DFT results

We ran r2SCAN on the (111) surface of Pd3Cu (I4/mmm) and found that its surface energy is 1.7 J/m2.
When the (103) facet of Ca$_2$Ni$_7$P$_4$ (No. 31) (non-spin-polarized) is calculated with r2SCAN, the surface energy is 1.3 J/m2.
We ran r2SCAN on the (0001) facet of Mg$_2$GaSbO$_6$ (No. 146) (remark: may be polar) and found that its surface energy is 1.4 J/m2.
We ran r2SCAN on the (001) facet of TiTaN$_3$ (No. 14) and found that its surface energy is 1.0 J/m2.
We ran r2SCAN on the (101) facet of LaPd$_2$O$_4$ (No. 88) and found that its surface energy is 1.4 J/m2.
When the (10-10) surface of Bi2FeO6 (P321) is calculated with r2SCAN, the surface energy is 0.7 J/m2.
When the (10-14) surface of Tb5Se4 (R-3m) is calculated with r2SCAN (remark: perhaps lowered by a distortion), the surface energy is 0.7 J/m2.
When the (101) facet of KTl$_3$Se$_2$ (No. 12) is calculated with r2SCAN, the surface energy is 0.1 J/m2.
When the (221) facet of α-PbO2-type zinc difluoride is calculated with r2SCAN+rVV10, the surface energy is 0.8 J/m2.
We ran r2SCAN on the (023) facet of GaAl$_7$N$_8$ (No. 8) and found that its surface energy is 2.4 J/m2.
When the (100) surface of Nd3CuGe2 (Pnma) is calculated with r2SCAN, the surface energy is 1.1 J/m2.
When the (210) facet of yttrium dodecaboride (No. 225) is calculated with r2SCAN, the surface energy is 3.1 J/m2.
When the (001) facet of Zr$_3$Co (No. 63) is calculated with r2SCAN, the surface energy is 1.8 J/m2.
We ran r2SCAN+rVV10 on the (110) facet of Tl$_2$Cu$_2$SnTe$_4$ (No. 42) and found that its surface energy is 0.3 J/m2.
We ran r2SCAN on the (010) facet of LiSrBS$_3$ (No. 62) and found that its surface energy is 0.4 J/m2.
When the (110) facet of Ba$_2$AuBi (No. 225) is calculated with r2SCAN, the surface energy is 0.5 J/m2.
We ran r2SCAN on the (131) facet of BiMoO$_4$ (No. 63) and found that its surface energy is 1.0 J/m2.
We ran r2SCAN+rVV10 on the (118) facet of Zn$_4$BeS$_5$ (No. 119) and found that its surface energy is 0.8 J/m2.
When the (001) facet of YTaGe (No. 129) is calculated with r2SCAN+rVV10, the surface energy is 1.1 J/m2.
When the (10$\bar{1}$7) facet of Pt$_5$Cu$_3$ (No. 166) is calculated with r2SCAN, the surface energy is 1.9 J/m2.
When the (10-2) surface of Ba6RhAu3 (P21/c) is calculated with r2SCAN, the surface energy is 0.5 J/m2.
When the (121) facet of ThTaN$_3$ (No. 62) is calculated with r2SCAN+rVV10, the surface energy is 1.8 J/m2.
When the (01$\bar{2}$) facet of Cu$_5$Cr$_2$O$_{10}$ (No. 2) is calculated with r2SCAN+U+rVV10 (remark: perhaps lowered by a distortion), the surface energy is 0.7 J/m2.
When the (12-30) surface of Nb3Se3S (P63/m) is calculated with r2SCAN+rVV10, the surface energy is 1.0 J/m2.